Compound & Space group & Case & Theory & Remark & Result & experiment \\
\hline
UFeGa5 & No. 123 & (111) surface plane & DFT-r2SCAN & - & vacuum work function 3.87 eV & - \\
RbTb2Ag3Te5 & No. 63 & - & r2SCAN+rVV10 & - & volumetric mass density 6.83 g/cm^3; ΔE vs. competing phases -19 meV atom⁻¹ & - \\
Mg3Ni2Si2 & No. 71 & - & DFT-r2SCAN & - & elastic shear modulus 41 GPa; tensile modulus 105 GPa & - \\
Rb2CdSnTe4 & I-42m & - & r2SCAN+rVV10 & - & average volume per atom 35.9 Å^3/atom & - \\
Ti3Fe2Be & No. 123 & - & DFT-r2SCAN & - & volumetric mass density 5.79 g/cm^3; ΔE vs. competing phases 6 meV atom⁻¹; cohesive energy of the solid 4.74 eV per atom; DOS at the Fermi level 0.15 per eV per atom & - \\
CaZrP2 & No. 141 & - & DFT-r2SCAN & - & average volume per atom 21.0 Å^3/atom & - \\
LiPd7 & No. 225 & (111) surface plane & DFT-r2SCAN & - & molecular CH4 adsorption energy (DFT, r2SCAN) -0.12 eV & - \\
MgZnS2 & P-4m2 & (001) surface & r2SCAN+rVV10 & - & surface energy σ 0.85 J m-2 & - \\
Al2IrO6 & No. 150 & - & r2SCAN+rVV10 & - & average volume per atom 9.4 Å^3/atom & - \\
Cs4CaF6 & No. 167 & - & r2SCAN+rVV10 & - & volumetric mass density 4.52 g/cm^3; ΔE vs. competing phases 22 meV atom⁻¹; cohesive energy of the solid 4.26 eV per atom & - \\
Pb16PdZr12Ti3O48 & No. 1 & - & DFT-r2SCAN & with spin-orbit coupling & ΔE vs. competing phases 52 meV atom⁻¹ & - \\
ZnAlAsSe & No. 160 & carriers: electrons & DFT-HSE06 & - & min[E_CB2(k) − E_CB1(k)] for k near the CBM (HSE06, up to 5 eV) 0.83 eV & - \\
PrZr6Sb7O24 & No. 1 & - & DFT-HSE06 & 4f levels left out & calculated energy gap 3.78 eV & - \\
Ba8La15RhO32 & No. 166 & - & DFT-HSE06 & - & E_form -3.12 eV per atom & - \\
InGa2As3 & Cc & (010) surface & DFT-r2SCAN & on (010), next to As and In & activation barrier E_a for H2(ads) dissociation calculated with the r2SCAN functional 0.82 eV; energy barrier for dissociating gaseous H2 on the surface (r²SCAN) 0.765 eV; adsorption energy ΔE_ads of H2 dissociated into neighboring fragments, calculated with r2SCAN 0.04 eV; r2SCAN TS energy for H2 dissociation relative to the gas-phase molecule and clean surface 0.76 eV & - \\
Ta2CrB2 & P4/mbm & - & DFT-PBEsol & - & volumetric mass density 12.99 g/cm^3; ΔE vs. competing phases -49 meV atom⁻¹; DOS at the Fermi level 0.27 per eV per atom & - \\
ZrTi3Ge2 & No. 107 & (001) surface plane & BEEF-vdW, on RPBE's structures & - & OH adsorption energy (BEEF-vdW) -1.83 eV; energy of adsorption E_ad of chlorine at the BEEF-vdW level -2.44 eV; ΔE_Cl* − ΔE_OH* (BEEF-vdW) -0.61 eV & - \\
Ti3InC4 & No. 221 & - & DFT-r2SCAN & - & elastic shear modulus 143 GPa; tensile modulus 354 GPa & - \\
PbTiO3 & No. 148 & - & r2SCAN+U+rVV10 & - & total magnetic moment per atom 0.00 μB per atom & - \\
TiCo4Ga3 & No. 139 & (100) surface plane & DFT-r2SCAN & on (100), O next to Ti, H to Co and Ti & activation barrier E_a for H2O(ads) dissociation calculated with the r2SCAN functional 0.41 eV; adsorption energy ΔE_ads of H2O dissociated into neighboring fragments, calculated with r2SCAN -1.86 eV; r2SCAN TS energy for H2O dissociation relative to the gas-phase molecule and clean surface -0.458 eV & - \\
Ba2AuScO4 & No. 123 & (100) surface plane & DFT-r2SCAN & - & surface energy σ 0.93 J m-2 & - \\
SrB4O7 & Pmn21 & (010) surface & DFT-r2SCAN & - & surface energy σ 0.91 J m-2 & - \\
monoclinic Cu2GeS3 & - & - & DFT-r2SCAN & - & average volume per atom 18.3 Å^3/atom & - \\
gamma-Ni2SiO4 & - & - & r2SCAN+U+rVV10 & - & elastic shear modulus 111 GPa; tensile modulus 287 GPa & shear modulus = 106 GPa (spinel, single crystal, 298 K) \\